Simulation summary

- SiH3SiH2SiH2 adsorbed on Co/Si-terminated CoSi(100) precovered with 1.3 iPr-amd per nm², 1.56 nm² cell, iPr-amd: N,N'-diisopropylacetamidinate: rev-vdW-DF2 shortest bond from adsorbate Si to surface Co 2.30 Å, shortest bond from adsorbate Si to surface Si 2.33 Å, shortest bond from adsorbate H to surface Co 1.53 Å, longest Si-H bond length within the adsorbate 1.83 Å, longest Si-Si bond length within the adsorbate 2.42 Å
- SiH3SiH2 on Si-terminated CoSi2(111) with 1.3 iPr-amd nm⁻² preadsorbed, 1.49 nm² cell, iPr-amd: N,N'-diisopropylacetamidinate: rev-vdW-DF2 shortest bond from adsorbate Si to surface Co 2.33 Å, shortest bond from adsorbate Si to surface Si 2.78 Å, longest Si-H bond length within the adsorbate 1.52 Å, Si-Si bond length within the adsorbate 2.37 Å